Relaxed structures from a DFT study of interstitial Ta in Al7BN8 (Cm)

They can include metastable forms and reference structures, such as a clean host or a free molecule. Learned potentials proposed many of the starting structures, and made any amorphous part.

A periodic cell (Al105B15N120Ta, charge +1, atomic moments summing to 1.2 μB), relaxed in r2SCAN with forces of up to 0.17 eV/Å left:
241
Lattice="9.7746 -9.1373 5.2844 -9.7746 -9.1373 -5.2844 4.8652 -9.1373 -10.5552" pbc="T T T"
Al 0.046 -22.849 -13.147
Al 0.026 -19.792 -13.118
N -1.887 -19.675 -13.069
N -1.887 -16.875 -13.068
Al 0.026 -16.758 -13.118
Al -4.867 -16.74 -13.126
Al 0.046 -13.702 -13.147
N 0.789 -21.32 -12.29
B -2.464 -18.275 -12.272
N 0.629 -18.275 -12.275
N -4.254 -15.231 -12.275
Al -2.412 -15.228 -12.258
N 0.789 -15.231 -12.29
N 2.949 -21.324 -10.657
N -1.937 -18.275 -10.682
N 2.95 -15.227 -10.656
N -1.916 -12.208 -10.73
N 3.115 -24.338 -10.552
Al -0.034 -18.275 -10.555
Al -4.888 -15.218 -10.554
Al -0.01 -12.188 -10.583
N 3.115 -12.213 -10.552
Al 0.103 -21.317 -10.533
Al 4.851 -21.318 -10.537
N 3.113 -18.275 -10.523
N -1.775 -15.235 -10.534
Al 0.103 -15.233 -10.533
Al 4.851 -15.232 -10.536
N 0.692 -10.689 -9.716
Al 2.556 -10.685 -9.703
N 5.413 -25.894 -9.621
Al 2.467 -22.875 -9.638
N 5.478 -22.811 -9.628
N 0.589 -19.769 -9.635
Al 2.471 -19.764 -9.635
N 5.476 -19.82 -9.625
N 0.589 -16.781 -9.635
Al 2.471 -16.786 -9.635
N -4.302 -16.728 -9.634
Al -2.415 -16.725 -9.644
N 5.477 -16.73 -9.625
N -4.28 -13.721 -9.633
Al -2.399 -13.743 -9.649
N 0.58 -13.677 -9.631
Al 2.467 -13.676 -9.638
N 5.478 -13.74 -9.627
N 5.412 -10.657 -9.622
Al -5.053 -10.856 -7.962
N -1.589 -10.91 -8.007
Al 4.949 -22.852 -7.858
Al 0.049 -19.8 -7.859
Al 9.826 -19.81 -7.859
Al 0.049 -16.75 -7.859
Al 9.827 -16.741 -7.859
Al 0.047 -13.751 -7.855
Al -4.836 -13.729 -7.859
Al 4.949 -13.698 -7.858
N -6.899 -10.897 -7.85
Al 0.305 -10.799 -7.944
N 3.036 -22.964 -7.794
N 7.904 -22.729 -7.806
N 7.908 -19.921 -7.793
Al 4.944 -19.781 -7.848
N 3.025 -19.666 -7.792
N 3.025 -16.884 -7.791
Al 4.945 -16.77 -7.848
N -1.867 -16.641 -7.803
N 7.908 -16.63 -7.793
N -1.869 -13.9 -7.791
N 7.904 -13.822 -7.806
N 3.036 -13.587 -7.794
N 2.98 -10.78 -7.802
Al 4.909 -10.673 -7.841
N 2.98 -7.495 -7.802
B -3.755 -9.138 -7.091
N 0.645 -21.304 -6.993
Al 2.484 -21.314 -6.987
N 5.693 -21.322 -7.018
B 7.333 -21.336 -7.006
N 10.415 -21.33 -7.011
N 0.804 -18.275 -7.015
B 2.432 -18.275 -6.998
N 5.535 -18.275 -6.966
Al 7.38 -18.275 -6.97
N 10.581 -18.275 -7.028
N -4.08 -15.238 -7.014
B -2.443 -15.245 -7.008
N 0.645 -15.246 -6.992
Al 2.484 -15.237 -6.987
N 5.693 -15.228 -7.018
B 7.333 -15.215 -7.006
N 10.415 -15.221 -7.011
Al -2.399 -12.273 -7
N 0.869 -12.259 -6.98
B 2.465 -12.255 -6.971
B -7.397 -12.213 -7.042
N -4.251 -12.186 -7.01
N 5.521 -12.182 -6.991
Al 7.362 -12.186 -6.974
Ta -1.769 -9.138 -7.022
N 0.559 -9.138 -6.988
Al 2.483 -9.138 -6.977
N 5.666 -9.138 -7.01
N 2.953 -18.275 -5.379
N 12.784 -18.275 -5.435
N -1.93 -15.223 -5.402
N 7.858 -15.205 -5.446
N -6.822 -12.179 -5.401
N 3.001 -12.207 -5.39
N 3.001 -6.067 -5.39
N 3.117 -21.321 -5.263
Al 4.992 -21.334 -5.278
Al 0.08 -18.275 -5.269
Al 4.854 -18.275 -5.258
Al 9.918 -18.275 -5.272
Al -0.039 -15.225 -5.283
N 3.117 -15.229 -5.263
Al 4.992 -15.216 -5.278
Al 9.764 -15.226 -5.299
Al -4.925 -12.177 -5.284
N -1.764 -12.158 -5.266
Al 4.887 -12.194 -5.269
Al 4.992 -9.137 -5.252
N 8.018 -18.275 -5.218
Al 0.125 -12.193 -5.246
N 7.999 -12.178 -5.25
N -6.813 -9.138 -5.164
N 3.093 -9.137 -5.246
Al 0.125 -6.082 -5.246
Al -4.981 -9.138 -5.115
Al 0.198 -9.137 -5.091
N -1.678 -9.138 -4.998
N 0.551 -19.823 -4.379
Al 2.407 -19.845 -4.405
Al 7.371 -19.828 -4.421
Al -2.401 -16.783 -4.368
N 0.551 -16.727 -4.379
Al 2.407 -16.706 -4.405
Al 7.371 -16.722 -4.421
N 10.466 -16.724 -4.431
Al 12.33 -16.728 -4.419
N -4.284 -13.664 -4.373
Al -2.404 -13.669 -4.37
N 0.594 -13.739 -4.354
Al 2.477 -13.745 -4.361
Al 7.375 -13.67 -4.365
N -4.296 -10.669 -4.361
Al 7.36 -10.688 -4.359
N -4.296 -7.606 -4.361
N 0.594 -4.536 -4.354
Al 2.477 -4.53 -4.361
N 5.481 -19.791 -4.348
N 5.481 -16.759 -4.348
N 5.493 -13.691 -4.348
N 10.355 -13.736 -4.347
Al -7.361 -10.662 -4.335
Al -2.408 -10.717 -4.281
N 0.685 -10.699 -4.309
Al 2.549 -10.666 -4.337
N 5.472 -10.684 -4.35
Al -7.36 -7.614 -4.335
Al -2.407 -7.558 -4.281
N 0.685 -7.576 -4.309
Al 2.549 -7.609 -4.338
Al 4.722 -16.558 -2.678
Al 10.079 -16.614 -2.659
N 8.185 -16.503 -2.722
Al 0.076 -16.765 -2.58
N 2.876 -16.515 -2.566
Al 0.044 -13.68 -2.578
Al 4.938 -13.684 -2.575
Al 9.82 -13.662 -2.572
Al 4.953 -10.644 -2.562
Al 4.953 -7.631 -2.561
Al 0.044 -4.595 -2.577
N -1.847 -16.878 -2.529
N 3.017 -13.812 -2.519
N -1.863 -13.568 -2.529
N 7.905 -13.513 -2.507
N -1.855 -10.815 -2.471
N 7.908 -10.772 -2.518
Al 0.071 -10.685 -2.548
N 3.046 -10.533 -2.498
N 3.046 -7.742 -2.498
Al 0.071 -7.59 -2.548
N -1.855 -7.46 -2.471
N -1.863 -4.708 -2.529
N 3.017 -4.463 -2.519
N 4.684 -18.275 -1.796
B 2.378 -15.2 -1.758
N 0.695 -18.275 -1.735
Al 2.571 -18.275 -1.707
Al -2.385 -15.224 -1.722
N 0.769 -15.201 -1.733
N 5.523 -15.227 -1.725
N 10.644 -15.153 -1.696
B 12.239 -15.158 -1.687
Al 7.375 -15.14 -1.716
B -2.436 -12.18 -1.702
N 0.651 -12.189 -1.692
Al 2.49 -12.175 -1.688
N 5.695 -12.175 -1.73
B 7.331 -12.168 -1.724
Al -2.392 -9.137 -1.688
N 0.813 -9.138 -1.731
B 2.456 -9.138 -1.704
N 5.535 -9.138 -1.706
Al 7.368 -9.138 -1.699
B -2.436 -6.096 -1.702
N 0.651 -6.086 -1.692
Al 2.49 -6.1 -1.688
Al -2.386 -3.051 -1.722
N 0.769 -3.075 -1.733
N 2.952 -15.235 -0.116
N 7.844 -12.189 -0.118
N 2.974 -9.138 -0.114
Al 0.037 -18.275 -0.025
N 8.01 -15.255 0.018
Al 0.112 -15.203 0.019
Al 4.849 -15.236 0
N 3.133 -12.184 0.033
Al 5.008 -12.184 0.029
Al 9.735 -12.187 0.001
Al 0.126 -9.138 0.033
Al 4.875 -9.138 0.009
N 7.991 -9.138 0.023
N 3.133 -6.091 0.032
Al 5.008 -6.092 0.029
Al 0.112 -3.074 0.019
Al 2.489 -13.675 0.912
N 5.491 -13.749 0.911
Al 7.37 -13.743 0.914
Al 2.494 -10.692 0.92
N 5.492 -10.638 0.922
Al 7.373 -10.63 0.917
Al 2.494 -7.584 0.92
N 5.493 -7.638 0.922
Al 2.489 -4.601 0.912
Al 9.85 -10.648 2.704
N 7.928 -10.535 2.755
B 7.358 -9.138 3.539

A periodic cell (Al105B15N120Ta, charge -1), relaxed in r2SCAN:
241
Lattice="9.7746 -9.1373 5.2844 -9.7746 -9.1373 -5.2844 4.8652 -9.1373 -10.5552" pbc="T T T"
Al 0.065 -22.852 -13.14
Al 0.065 -19.79 -13.14
N -1.856 -19.675 -13.081
N -1.848 -16.884 -13.065
Al -4.834 -16.725 -13.127
N 0.808 -21.321 -12.294
N 0.652 -18.275 -12.28
B -2.421 -18.242 -12.256
N -4.234 -15.214 -12.279
Al -2.394 -15.221 -12.28
N 0.806 -15.233 -12.32
N 2.979 -15.276 -10.761
N 2.984 -21.321 -10.688
N -1.885 -18.263 -10.679
N -1.911 -12.183 -10.683
Al 0.002 -18.274 -10.562
Al -4.902 -15.221 -10.563
N -1.76 -15.226 -10.551
Al 0.111 -15.245 -10.567
Al -0.012 -12.183 -10.568
N 3.116 -24.36 -10.534
Al 0.108 -21.32 -10.547
N 3.116 -18.282 -10.533
N 3.129 -12.183 -10.534
Al 2.493 -13.764 -9.771
Al 2.493 -10.601 -9.771
Al 2.49 -22.862 -9.653
Al 2.491 -19.779 -9.652
Al -2.396 -16.716 -9.653
Al -2.422 -13.74 -9.671
N 0.615 -13.7 -9.668
N 5.538 -13.735 -9.678
N 0.615 -10.666 -9.667
N 5.538 -10.632 -9.677
N 5.471 -25.933 -9.615
N 5.487 -22.82 -9.644
N 0.606 -19.778 -9.644
N 5.487 -19.822 -9.644
N 0.613 -16.773 -9.641
Al 2.493 -16.796 -9.644
N -4.27 -16.707 -9.639
N 5.471 -16.709 -9.615
N -4.29 -13.724 -9.649
N 3.172 -13.955 -8.022
N 3.173 -10.411 -8.021
Al 4.953 -22.846 -7.868
Al 0.061 -19.816 -7.867
Al 4.953 -19.795 -7.868
Al 0.067 -16.756 -7.862
Al -0.029 -13.787 -7.917
Al 5.055 -13.78 -7.897
Al -4.801 -13.687 -7.861
Al -4.801 -10.679 -7.861
Al -0.03 -10.58 -7.917
Al 5.055 -10.587 -7.897
N 3.034 -22.947 -7.811
N 7.914 -22.708 -7.815
N 7.914 -19.933 -7.816
N 3.034 -19.694 -7.81
N 3.023 -16.958 -7.785
Al 4.94 -16.779 -7.843
N -1.847 -16.635 -7.813
N 7.927 -16.62 -7.78
N -1.9 -13.867 -7.828
N 7.918 -13.829 -7.796
N -6.723 -10.812 -7.804
N -1.9 -10.5 -7.827
N 3.024 -7.409 -7.785
Ta 2.525 -12.183 -7.182
N 0.485 -12.183 -7.121
N 0.652 -21.321 -7.002
Al 2.491 -21.321 -6.988
N 5.704 -21.32 -7.02
B 7.335 -21.32 -7.018
N 10.426 -21.321 -7
N 0.814 -18.291 -7.024
B 2.458 -18.305 -7.015
N 5.541 -18.29 -6.994
Al 7.38 -18.283 -6.995
N 10.58 -18.271 -7.036
Al 2.504 -15.334 -6.953
N 5.736 -15.269 -6.993
B 7.353 -15.262 -6.971
N -4.07 -15.229 -7.019
B -2.454 -15.234 -7.014
N 0.657 -15.233 -7.002
N 10.427 -15.229 -6.995
B -7.293 -12.184 -7.019
N -4.191 -12.183 -6.999
Al -2.336 -12.184 -6.975
N 5.502 -12.184 -7.048
Al 7.368 -12.183 -6.989
N -4.07 -9.138 -7.019
B -2.454 -9.133 -7.014
N 0.657 -9.134 -7.002
N 5.736 -9.098 -6.993
Al 2.504 -9.031 -6.953
N 12.753 -18.227 -5.477
N 2.977 -18.312 -5.403
N -1.908 -15.231 -5.419
N 7.889 -15.241 -5.394
N -6.751 -12.184 -5.413
N -1.908 -9.135 -5.419
N 2.977 -6.055 -5.404
N 3.129 -21.321 -5.265
Al 5 -21.321 -5.267
Al 0.122 -18.288 -5.268
Al 4.873 -18.283 -5.278
N 8.015 -18.278 -5.267
Al 9.886 -18.259 -5.283
Al -0.012 -15.244 -5.279
Al 9.777 -15.229 -5.278
Al -4.854 -12.184 -5.286
B 2.839 -12.184 -5.304
N 8.004 -12.183 -5.263
N -6.622 -9.147 -5.252
Al -4.747 -9.14 -5.263
Al -0.012 -9.123 -5.28
Al 0.122 -6.078 -5.269
N 3.134 -15.301 -5.218
Al 5.01 -15.245 -5.246
N -1.718 -12.183 -5.24
Al 0.227 -12.183 -5.248
Al 4.892 -12.183 -5.232
N 3.133 -9.066 -5.218
Al 5.01 -9.121 -5.246
N 0.612 -19.832 -4.368
Al 2.494 -19.844 -4.363
N 5.484 -19.78 -4.364
Al 7.353 -19.764 -4.386
Al -2.39 -16.783 -4.393
N 5.505 -16.797 -4.355
Al 7.379 -16.787 -4.368
N 0.613 -16.748 -4.364
N 10.388 -16.731 -4.357
Al 12.268 -16.708 -4.36
N -4.254 -13.683 -4.36
Al -2.364 -13.668 -4.368
N 5.531 -13.719 -4.37
Al 7.383 -13.686 -4.369
N 10.381 -13.726 -4.36
N -4.254 -10.685 -4.36
Al -2.363 -10.698 -4.367
Al 7.384 -10.68 -4.369
Al -7.233 -10.643 -4.383
N 5.531 -10.647 -4.37
N -4.264 -7.592 -4.37
Al -2.39 -7.583 -4.393
N 0.613 -7.618 -4.364
N 0.613 -4.535 -4.368
Al 2.495 -4.523 -4.363
Al 2.496 -16.792 -4.34
N 0.577 -13.78 -4.319
N 0.577 -10.587 -4.319
Al -7.28 -7.678 -4.339
Al 2.495 -7.575 -4.34
Al 2.452 -13.916 -4.164
Al 2.453 -10.451 -4.164
N 3.213 -12.184 -3.889
N -1.847 -16.873 -2.555
Al 0.072 -16.778 -2.583
Al 4.948 -16.752 -2.577
Al 9.841 -16.748 -2.578
Al 4.895 -13.728 -2.607
Al 9.835 -13.688 -2.583
Al 4.895 -10.639 -2.607
Al -4.801 -7.632 -2.597
Al 0.073 -7.589 -2.584
Al 4.948 -7.614 -2.577
N -1.846 -7.494 -2.555
Al -4.81 -4.554 -2.603
Al 0.074 -4.573 -2.593
N 7.927 -16.869 -2.528
N 3.042 -16.721 -2.507
Al 0.063 -13.714 -2.547
N -1.85 -13.58 -2.511
N 7.925 -13.577 -2.528
N -1.85 -10.787 -2.51
N 7.926 -10.79 -2.528
Al 0.063 -10.653 -2.547
N 3.042 -7.646 -2.507
N -1.843 -4.692 -2.547
N 3.051 -4.418 -2.52
N 3.005 -14.076 -2.355
N 3.005 -10.291 -2.356
Al 2.549 -12.183 -1.887
N 5.684 -12.183 -1.767
B -2.42 -6.126 -1.76
N 0.666 -18.292 -1.728
Al 2.508 -18.32 -1.691
N 0.791 -15.277 -1.703
Al -2.373 -15.231 -1.711
N 5.541 -15.235 -1.722
Al 7.373 -15.221 -1.716
N 10.589 -15.213 -1.74
B 12.232 -15.199 -1.731
B -2.422 -12.184 -1.72
N 0.683 -12.183 -1.746
B 7.32 -12.183 -1.742
Al -2.373 -9.136 -1.711
N 0.791 -9.09 -1.702
N 5.541 -9.132 -1.722
Al 7.374 -9.145 -1.716
N 0.666 -6.075 -1.728
Al 2.507 -6.048 -1.691
Al -2.373 -3.045 -1.731
N 0.832 -3.046 -1.749
B 2.462 -15.293 -1.64
B 2.462 -9.074 -1.64
N 3.124 -12.184 -0.056
N 7.858 -12.183 -0.133
Al 0.015 -18.274 -0.016
N 2.976 -15.288 -0.045
Al 0.127 -15.243 0.037
Al 4.873 -15.239 -0.006
N 8.021 -15.224 0.009
Al 0.033 -12.183 -0.024
Al 4.994 -12.184 -0.014
Al 9.758 -12.184 -0.006
Al 0.127 -9.124 0.037
N 2.976 -9.079 -0.045
Al 4.873 -9.129 -0.007
N 8.022 -9.142 0.009
Al 0.015 -6.093 -0.016
N 3.152 -6.083 0.033
Al 5.027 -6.09 0.022
Al 0.164 -3.046 0.012
Al 2.507 -13.67 0.872
N 5.493 -13.728 0.903
Al 7.372 -13.736 0.894
Al 2.507 -10.697 0.872
N 5.493 -10.639 0.902
Al 7.372 -10.631 0.894
Al 2.495 -7.552 0.946
N 5.511 -7.638 0.914
Al 2.541 -4.587 0.901
Al 4.964 -10.675 2.681
Al 9.849 -10.657 2.692
N 7.932 -10.537 2.737
Al 4.974 -7.598 2.687
B 7.354 -9.104 3.524

A periodic cell (Al105B15N120Ta, charge -2, atomic moments summing to 0.4 μB), relaxed in r2SCAN with forces of up to 0.11 eV/Å left:
241
Lattice="9.7746 -9.1373 5.2844 -9.7746 -9.1373 -5.2844 4.8652 -9.1373 -10.5552" pbc="T T T"
N -1.845 -19.671 -13.088
N -1.848 -16.88 -13.079
Al -4.842 -16.733 -13.135
N 0.808 -21.321 -12.299
N 0.652 -18.269 -12.286
B -2.417 -18.242 -12.264
N -4.238 -15.216 -12.293
Al -2.398 -15.222 -12.292
N 0.797 -15.229 -12.331
N 2.955 -15.237 -10.752
N 2.979 -21.321 -10.689
N -1.883 -18.261 -10.687
N -1.923 -12.183 -10.701
Al 0.109 -21.321 -10.551
Al 0.003 -18.272 -10.567
Al -4.903 -15.22 -10.575
N -1.767 -15.229 -10.565
Al 0.11 -15.241 -10.576
Al -0.023 -12.183 -10.577
N 3.168 -12.183 -10.613
N 3.107 -24.373 -10.534
N 3.107 -18.268 -10.534
Al 2.487 -22.869 -9.659
N 5.481 -22.825 -9.656
N 0.605 -19.777 -9.65
Al 2.488 -19.772 -9.659
N 5.481 -19.817 -9.655
Al -2.398 -16.716 -9.662
N -4.29 -13.723 -9.66
Al -2.419 -13.742 -9.68
N 0.583 -13.702 -9.682
Al 2.478 -13.675 -9.718
N 5.551 -13.728 -9.686
N 0.583 -10.665 -9.682
Al 2.478 -10.692 -9.718
N 5.551 -10.639 -9.686
N 5.46 -25.946 -9.624
N 0.606 -16.77 -9.647
Al 2.487 -16.77 -9.65
N -4.272 -16.705 -9.65
N 5.46 -16.696 -9.624
N 3.2 -13.987 -8.009
N 3.2 -10.38 -8.008
Al 4.948 -22.847 -7.879
Al 0.056 -19.815 -7.875
Al 4.948 -19.794 -7.878
Al 0.063 -16.751 -7.87
Al 4.932 -16.771 -7.85
Al -0.033 -13.777 -7.926
Al 5.063 -13.781 -7.906
Al -4.796 -13.687 -7.871
Al -4.796 -10.678 -7.871
Al -0.033 -10.589 -7.925
Al 5.063 -10.586 -7.906
N 3.032 -22.945 -7.819
N 7.907 -22.709 -7.831
N 7.907 -19.932 -7.831
N 3.032 -19.697 -7.819
N 3.017 -16.963 -7.789
N -1.852 -16.636 -7.821
N 7.926 -16.624 -7.795
N -1.907 -13.87 -7.834
N 7.929 -13.833 -7.804
N -6.718 -10.812 -7.817
N -1.908 -10.496 -7.834
N 3.018 -7.403 -7.788
Ta 2.52 -12.183 -7.187
N 0.464 -12.183 -7.114
N 5.526 -12.183 -7.07
N 0.65 -21.321 -7.01
Al 2.489 -21.321 -6.995
N 5.698 -21.321 -7.033
B 7.328 -21.321 -7.028
N 10.417 -21.321 -7.012
N 0.809 -18.291 -7.031
B 2.452 -18.306 -7.021
N 5.536 -18.288 -7.008
Al 7.376 -18.282 -7.008
N 10.571 -18.275 -7.046
Al 2.506 -15.337 -6.953
N 5.747 -15.271 -6.999
B 7.357 -15.262 -6.98
N -4.073 -15.231 -7.027
B -2.457 -15.235 -7.021
N 0.655 -15.23 -7.009
N 10.426 -15.235 -7.001
B -7.291 -12.183 -7.039
N -4.188 -12.183 -7.007
Al -2.328 -12.183 -6.978
Al 7.379 -12.183 -7.002
N -4.073 -9.135 -7.027
B -2.457 -9.131 -7.021
N 0.655 -9.136 -7.009
N 5.747 -9.096 -6.999
Al 2.506 -9.029 -6.953
N 12.729 -18.267 -5.467
N 2.975 -18.316 -5.413
N -1.913 -15.237 -5.424
N 7.891 -15.242 -5.402
N -6.742 -12.184 -5.427
N -1.913 -9.129 -5.424
N 2.975 -6.051 -5.412
N 3.129 -21.321 -5.273
Al 5 -21.32 -5.278
Al 0.114 -18.291 -5.277
Al 4.871 -18.284 -5.29
N 8.008 -18.275 -5.281
Al 9.884 -18.262 -5.292
Al -0.017 -15.245 -5.286
Al 5.004 -15.245 -5.257
Al 9.777 -15.232 -5.283
Al -4.846 -12.184 -5.293
B 2.861 -12.183 -5.273
Al 4.893 -12.183 -5.266
N 8.008 -12.183 -5.271
N -6.62 -9.151 -5.262
Al -4.746 -9.14 -5.27
Al -0.017 -9.122 -5.286
Al 5.004 -9.121 -5.257
Al 0.114 -6.076 -5.277
N 3.13 -15.32 -5.218
N -1.715 -12.183 -5.241
Al 0.251 -12.183 -5.246
N 3.131 -9.047 -5.217
N 0.61 -19.833 -4.377
Al 2.492 -19.845 -4.373
N 5.485 -19.78 -4.376
Al 7.356 -19.762 -4.395
Al -2.393 -16.788 -4.396
N 0.602 -16.754 -4.37
N 5.503 -16.799 -4.366
Al 7.377 -16.788 -4.378
N 10.381 -16.734 -4.363
Al 12.262 -16.734 -4.365
N -4.249 -13.684 -4.366
Al -2.356 -13.669 -4.372
N 5.534 -13.719 -4.386
Al 7.382 -13.686 -4.38
N 10.38 -13.727 -4.366
N -4.249 -10.683 -4.366
Al -2.356 -10.698 -4.371
Al 7.382 -10.679 -4.38
Al -7.227 -10.648 -4.39
N 5.534 -10.647 -4.386
N -4.267 -7.59 -4.38
Al -2.393 -7.578 -4.396
N 0.603 -7.612 -4.37
N 0.61 -4.534 -4.377
Al 2.492 -4.522 -4.373
Al 2.486 -16.799 -4.342
N 0.563 -13.791 -4.316
N 0.563 -10.576 -4.315
Al -7.289 -7.687 -4.349
Al 2.486 -7.567 -4.341
Al 2.45 -13.909 -4.189
Al 2.45 -10.458 -4.189
N 3.225 -12.183 -3.823
N -1.853 -16.879 -2.555
Al 0.064 -16.787 -2.587
Al 4.941 -16.751 -2.589
Al 9.837 -16.752 -2.585
Al -4.793 -13.718 -2.591
Al 4.868 -13.716 -2.633
Al 9.83 -13.689 -2.59
Al -4.793 -10.649 -2.591
Al 4.868 -10.65 -2.633
Al -4.802 -7.628 -2.607
Al 0.065 -7.579 -2.587
Al 4.941 -7.615 -2.588
N -1.852 -7.488 -2.555
N -1.852 -4.694 -2.573
Al -4.816 -4.554 -2.616
Al 0.065 -4.569 -2.602
N 7.922 -16.868 -2.536
N 3.038 -16.741 -2.515
Al 0.064 -13.721 -2.547
N -1.852 -13.582 -2.509
N 7.922 -13.577 -2.539
N -1.852 -10.785 -2.509
N 7.922 -10.79 -2.539
Al 0.064 -10.646 -2.546
N 3.038 -7.626 -2.514
N 3.056 -4.417 -2.532
N 2.988 -14.1 -2.362
N 2.988 -10.267 -2.362
Al 2.543 -12.183 -1.919
N 5.682 -12.183 -1.779
B 7.312 -12.183 -1.753
B -2.43 -6.102 -1.757
Al -2.378 -3.046 -1.759
N 0.846 -3.046 -1.768
N 0.656 -18.302 -1.729
Al 2.499 -18.33 -1.697
N 0.778 -15.29 -1.703
Al -2.374 -15.236 -1.714
N 5.53 -15.228 -1.739
Al 7.364 -15.219 -1.729
N 10.584 -15.213 -1.747
B 12.227 -15.198 -1.736
B -2.424 -12.183 -1.724
N 0.677 -12.183 -1.75
Al -2.374 -9.13 -1.714
N 0.778 -9.077 -1.703
N 5.53 -9.138 -1.739
Al 7.364 -9.148 -1.728
N 0.657 -6.065 -1.729
Al 2.5 -6.036 -1.697
B 2.451 -15.302 -1.641
B 2.451 -9.064 -1.641
N 2.967 -15.295 -0.056
N 3.116 -12.183 -0.075
N 7.853 -12.183 -0.145
N 2.967 -9.072 -0.056
Al 0.117 -15.255 0.034
Al 4.867 -15.24 -0.022
N 8.014 -15.223 -0.004
Al 0.027 -12.183 -0.032
Al 4.987 -12.183 -0.03
Al 9.752 -12.184 -0.015
Al 0.116 -9.112 0.034
Al 4.866 -9.127 -0.022
N 8.014 -9.143 -0.004
Al -0.01 -6.07 -0.018
N 3.154 -6.079 0.023
Al 5.029 -6.09 0.014
Al 0.174 -3.046 -0.009
Al -0.01 -0.022 -0.018
Al 2.501 -13.671 0.855
N 5.482 -13.728 0.888
Al 7.362 -13.736 0.878
Al 2.501 -10.696 0.856
N 5.482 -10.639 0.888
Al 7.362 -10.63 0.879
N 5.507 -7.64 0.905
Al 2.485 -7.542 0.936
Al 2.548 -4.582 0.894
Al 4.959 -10.676 2.669
Al 9.839 -10.661 2.682
N 7.922 -10.535 2.711
Al 4.972 -7.601 2.678
B 7.345 -9.127 3.528
